Calculated properties

Compound & Symmetry & System & Method & Remark & Result & observed \\
\hline
intermetallic HfZnNiAl & F4̄3m, no. 216 & - & RPA@r2SCAN & - & ΔEf -0.4 eV atom⁻¹ & - \\
intermetallic WGa₃ & Pmm2, no. 25 & - & HSE06 & - & computed band gap 0.0 eV & - \\
barium cadmium antimonide BaCd₂Sb & P4mm, no. 99 & using the BaIn₂Sb cell parameters & HSE06 & - & computed band gap 0.0 eV & - \\
SrLaAgSe3 & Cmcm & - & r2SCAN & - & ΔEf -1.8 eV atom⁻¹ & - \\
yttrium indium nitride YInN₂ & Pmn2₁, no. 31 & - & PET-MAD-S 1.6 (machine-learned potential) & - & ΔEf -0.9 eV atom⁻¹ & - \\
InAl4As4Sb & R3m & - & PET-MAD-S 1.6+D3(BJ) (machine-learned potential) & - & polycrystalline shear modulus in the Voigt-Reuss-Hill approximation 33.03 GPa; isotropic Young's modulus in the Voigt–Reuss–Hill (VRH) scheme 84.32 GPa; C11 111.2 GPa; C12 40.74 GPa; C13 34.02 GPa; C33 126.0 GPa & - \\
CuAl2-type Ta₂Ni & I4/mcm, no. 140 & biaxial ε∥ = +3%, (001) plane & EAM (force field) & without LO-TO splitting & highest-frequency Γ mode without LO–TO splitting 326 cm⁻¹ & - \\
ordered Cd₀.₂₅Zn₀.₇₅Se₀.₇₅Te₀.₂₅ & Pmm2, no. 25 & - & LDA+U & - & hole eff. mass (directional harmonic avg.) 0.181 m_e & - \\
zinc oxide & - & biaxial ε∥ = +0.8%, (112̄0) plane & PBEsol on HSE06 bands with spin–orbit coupling & - & μn (directional avg., T = 300 K) 362.1 cm2/V·s; average electron mobility μe parallel to the strain plane at 300 K 356.0 cm2/V·s; electron drift mobility at 300 K, perpendicular to the strain plane 374.5 cm2/V·s & unstrained ZnO (adamantine, P63mc): electron mobility = 200 cm²/(V s) (300 K, Hall mobility) \\
Hf2NSe & P63/mmc & - & SevenNet-0 (machine-learned potential) & - & polycrystalline shear modulus in the Voigt-Reuss-Hill approximation 68.87 GPa; isotropic Young's modulus in the Voigt–Reuss–Hill (VRH) scheme 182.2 GPa; C11 253.0 GPa; C12 110.0 GPa; C13 133.0 GPa; C33 298.1 GPa & - \\
nickel germanide & P4/nmm, no. 129 & biaxially strained by -4.5% in the (110) plane, cell otherwise fixed & HISS & without LO-TO splitting & highest-frequency Γ mode without LO–TO splitting 371 cm⁻¹ & - \\
NaCd2GaO4 & I-42m & - & LDA (VWN) & - & computed band gap 0.9 eV & - \\
Ag2In & Fd-3m & - & r2SCAN & - & density of states within about 0.2 eV of the Fermi energy 0.328 states/eV per atom & - \\
S1 Se2 Zn3 & I4̄m2, no. 119 & - & r2SCAN & doubtful & κL,c(300 K) 14.01 W m⁻¹ K⁻¹ & - \\
ZrNiGe half-Heusler & - & biaxial ε∥ = +1.5%, (001) plane & PET-OMat-S (machine-learned potential) & - & lowest zone-centre optic mode frequency (negative when imaginary) 197.7 cm⁻¹; lattice thermal conductivity at 300 K, averaged over x, y and z 15.53 W m⁻¹ K⁻¹; lattice thermal conductivity perpendicular to the c axis at 300 K 15.07 W m⁻¹ K⁻¹; κL,c(300 K) 16.46 W m⁻¹ K⁻¹; mean phonon thermal conductivity κph at 300 K, excluding phonon-isotope scattering 17.66 W m⁻¹ K⁻¹ & - \\
barium copper boride BaCu₃B₂ & P6/mmm, no. 191 & - & HSE06 & - & computed band gap 0.0 eV & - \\